Computed values

## GaHf3MnSb2Zr2 (space group Amm2, no. 38), NM calculation
MS1 results
density of states within about 0.4 eV of the Fermi level: 0.744 states/eV per atom

## Mn4FeRu3Ni4In4 (space group P-43m)
DFT-PBEsol results
density of states within about 0.4 eV of the Fermi level: 0.816 states/eV per atom
spin polarisation near the Fermi level: 38.20 %
largest spin moment on one atom: 3.219 μB

## Co6NbNi3Ti2 (space group R3m, no. 160)
DFT-HSE06 results
density of states within about 0.4 eV of the Fermi level: 0.482 states/eV per atom

## BiCa2O6Zr (space group P21/c, no. 14), in the Sr2ZrBiO6 lattice
DFT-PBEsol results
density of states within about 0.4 eV of the Fermi level: 0.222 states/eV per atom

## BaO8V3 (space group C2/m, no. 12)
DFT (LDA) results
remark: doubtful: the average over energy may be far from the value at the Fermi level itself, and can even change the other way
density of states within about 0.4 eV of the Fermi level: 0.324 states/eV per atom

## Ba2Fe3O8Y (space group P4/mmm, no. 123), (100) biaxial strain, ε = -0.75%
DFT-PBEsol results
density of states within about 0.4 eV of the Fermi level: 0.407 states/eV per atom
spin polarisation near the Fermi level: -54.36 %
largest spin moment on one atom: 3.178 μB
lab value: unstrained Ba2Fe3O8Y (P4/mmm): ordered moment = 3.8 μB (for Fe, 10 K, neutron diffraction)

## Ag2TeBr6 (space group R-3), R3 order with 33% unlike pairs
DFT (LDA) results
density of states within about 0.4 eV of the Fermi level: 0.795 states/eV per atom

## As2Ba2MnO2Zn2 (space group I4/mmm, no. 139), ferromagnetic configuration
DFT (LDA) results
density of states within about 0.4 eV of the Fermi level: 0.297 states/eV per atom
spin polarisation near the Fermi level: -68.18 %
largest spin moment on one atom: 3.595 μB

## LaLu2O4 (space group Cmcm, no. 63)
rVV10 results
density of states within about 0.4 eV of the Fermi level: 0.253 states/eV per atom

## Se7Sn5 (space group P-3m1, no. 164)
DFT (LDA) results
density of states within about 0.4 eV of the Fermi level: 0.470 states/eV per atom

## Al5Mn3 (space group Cmmm, no. 65), (001) biaxial strain, ε = -0.75%
DFT-r2SCAN results
density of states within about 0.4 eV of the Fermi level: 0.368 states/eV per atom
largest spin moment on one atom: 2.986 μB

## ordered TiCoSi0.5Ge0.5 (space group Pmc21, no. 26), Pmc21-type order, 25% pairs of dissimilar atoms
BEEF-vdW results
density of states within about 0.4 eV of the Fermi level: 0.775 states/eV per atom

## Cu3AgPb2Te6 (space group P1), +3% uniaxial strain along [001]
DFT-r2SCAN results
density of states within about 0.4 eV of the Fermi level: 0.523 states/eV per atom
energy relative to the unstrained cell: 3.442 meV/atom
uniaxial stress, positive in tension: 1.121 GPa

## Au7In2Ni2 (space group C2/m, no. 12)
DFT-r2SCAN results
density of states within about 0.4 eV of the Fermi level: 0.763 states/eV per atom

## LuNaTe2 (space group P3m1, no. 156), P3m1-type order, 25% pairs of dissimilar atoms
DFT-r2SCAN results
density of states within about 0.4 eV of the Fermi level: 0.394 states/eV per atom
energy relative to the P63/mmc order: 327.6 meV/atom

## GePtSi (space group P42/mmc, no. 131)
DFT-r2SCAN results
density of states within about 0.4 eV of the Fermi level: 0.306 states/eV per atom

## HfO8TaTi2 (space group C2/m, no. 12), in the HfTaNb2O8 lattice
DFT-PBEsol results
density of states within about 0.4 eV of the Fermi level: 0.443 states/eV per atom
spin polarisation near the Fermi level: 41.55 %
largest spin moment on one atom: 0.364 μB

## HfCoGe (space group Pnma), +1.5% uniaxial strain along [010]
BEEF-vdW results
density of states within about 0.4 eV of the Fermi level: 0.748 states/eV per atom
energy relative to the unstrained cell: 1.777 meV/atom
uniaxial stress, positive in tension: 2.372 GPa

## WMoO5 (space group Pmma)
revTPSS results
density of states within about 0.4 eV of the Fermi level: 0.454 states/eV per atom

## Mo2S8TaZr (space group Pmm2, no. 25)
GFN1-xTB (tight binding) results
remark: doubtful: it relaxed to a cell whose proportions differ from the given one's by over 8%
density of states within about 0.4 eV of the Fermi level: 0.592 states/eV per atom

## CoPt7 (space group Fm-3m, no. 225), NM calculation
DFT-r2SCAN results
density of states within about 0.4 eV of the Fermi level: 1.700 states/eV per atom

## CuPt6Sb (space group P4/mmm, no. 123), P4/mmm-type order, 67% pairs of dissimilar atoms
DFT-PBEsol results
remark: doubtful
density of states within about 0.4 eV of the Fermi level: 0.745 states/eV per atom
energy relative to the Fm-3m order: -10.61 meV/atom

## C5Ti2WZr2 (space group R3m, no. 160), R3m-type order, 12% pairs of dissimilar atoms
DFT-HSE06 results
density of states within about 0.4 eV of the Fermi level: 0.158 states/eV per atom

## In3Pu (space group P4/mmm, no. 123), (001) biaxial strain, ε = +2.4%
r²SCAN+SOC results
remark: not the ground state
density of states within about 0.4 eV of the Fermi level: 0.966 states/eV per atom
largest spin moment on one atom: 5.062 μB
largest orbital moment on one atom, in size: 1.723 μB

## As6Cu6Hf2Zr (space group P-31m, no. 162)
DFT-r2SCAN results
density of states within about 0.4 eV of the Fermi level: 0.171 states/eV per atom

## FeNi2S4 (space group Fd-3m, no. 227), in the FeCr2S4 lattice
DFT-PBEsol results
density of states within about 0.4 eV of the Fermi level: 0.606 states/eV per atom
spin polarisation near the Fermi level: -28.73 %

## CoNiAgAl3 (space group I4/mmm)
DFT-r2SCAN results
density of states within about 0.4 eV of the Fermi level: 0.478 states/eV per atom

## Au7AgCuSn3 (space group Imm2), +2.4% uniaxial strain along [010], other dimensions held
DFT-PBEsol results
density of states within about 0.4 eV of the Fermi level: 0.311 states/eV per atom
energy relative to the unstrained cell: 4.472 meV/atom
uniaxial stress, positive in tension: 3.109 GPa

## Cu3O8P2 (space group P-1, no. 2)
DFT-PBEsol results
remark: not the ground state; doubtful: two programs disagree under PBEsol
density of states within about 0.4 eV of the Fermi level: 0.233 states/eV per atom

## Pt2Ni3TiAl6 (space group Amm2), +1.5% uniaxial strain along [100]
DFT-r2SCAN results
remark: doubtful: the average over energy may be far from the value at the Fermi level itself, and can even change the other way
density of states within about 0.4 eV of the Fermi level: 0.434 states/eV per atom

## ordered TaW0.25Mo0.75 (space group Fmmm, no. 69)
DFT-PBEsol results
density of states within about 0.4 eV of the Fermi level: 0.746 states/eV per atom
energy relative to the Pmmm order: 0.603 meV/atom

## Ge3Sc5 (space group P63/mcm, no. 193), biaxially strained by +3% in the (0001) plane, cell otherwise fixed
r²SCAN+SOC results
remark: doubtful: the average over energy may be far from the value at the Fermi level itself, and can even change the other way
density of states within about 0.4 eV of the Fermi level: 0.647 states/eV per atom